HfGeO4 [P-421m], +2.4% equibiaxial strain in (001) / revTPSS / electron effective mass m* 0.36 m₀
SnGe2SiO8 [Pmmm] / r²SCAN / electron effective mass m* 0.28 m₀
Sc2GaN3 [P-3m1] / PBEsol / electron effective mass m* 0.38 m₀
CdS [P63mc], sheared by +3.6% between the [11-20] and [1-100] axes / LDA / electron effective mass m* 0.08 m₀; vs experimental value: unstrained CdS (phase not stated): electron mass 0.2 m_e (isotropic)
CsCu3S2 [P-3m1], uniaxial [1-100] strain of -4.5%, laterally clamped / r2SCAN+D3(BJ) (remark: doubtful) / electron effective mass m* 0.46 m₀
Sb2SSeI2 [Pmn21] / PBEsol+D3(BJ) (remark: doubtful: the k-points may have missed a band edge, or a crossing of bands) / electron effective mass m* 0.30 m₀
SrFBr [P4/nmm], fixed SrFCl cell / r²SCAN / electron effective mass m* 0.47 m₀
In2AlP2As [P3m1], +3% equibiaxial strain in (0001) / LDA / electron effective mass m* 0.04 m₀
β-Zn2V2O7 [C2/m], at 1.5 GPa / PBE (remark: doubtful) / electron effective mass m* 1.35 m₀
ScGa2AlN4 [P3m1], +3.6% (0001) biaxial strain, out-of-plane dimension fixed / r²SCAN / electron effective mass m* 0.21 m₀
KLaTi2O6 [P4/mmm] / LDA / electron effective mass m* 0.54 m₀
CsKH6SnO6 [R3] / GLLB-SC / electron effective mass m* 0.52 m₀
Sn3Si5 [C2/c], -1.2% uniaxial strain along [100] / PBE (remark: doubtful) / electron effective mass m* 0.16 m₀
Ge2SeTe, sheet, +2% biaxial strain in its plane / r2SCAN+rVV10 / electron effective mass m* 0.21 m₀
LiCuCl2 [R-3m], pressure: 3 GPa / r2SCAN+D3(BJ) / electron effective mass m* 0.41 m₀
Zr3SiO8 [P4/mmm] / LDA / electron effective mass m* 0.32 m₀
NaAgClBr [R3m] / r²SCAN / electron effective mass m* 0.33 m₀
Zn5Se3Te2 [Imm2] / PBEsol / electron effective mass m* 0.09 m₀
P2Se5 [Fdd2], +2.4% (100) biaxial strain, out-of-plane dimension fixed / PBEsol / electron effective mass m* 0.55 m₀
MgZn7O8 [Pm], uniaxially strained by -0.8% along [010] / LDA / electron effective mass m* 0.17 m₀
Pb2ZrTiO6 [P4mm], -1% equibiaxial strain in (001) / PBEsol (remark: doubtful) / electron effective mass m* 0.83 m₀
K2AuF5 [Cmcm] / r2SCAN+D4+SOC (remark: doubtful) / electron effective mass m* 7.24 m₀
WMoS4 [R3m], +2.25% equibiaxial strain in (0001) / GFN1-xTB (tight binding) / electron effective mass m* 0.79 m₀
AlB5N6 [R32], -1% equibiaxial strain in (0001) / LDA (remark: doubtful) / electron effective mass m* 1.01 m₀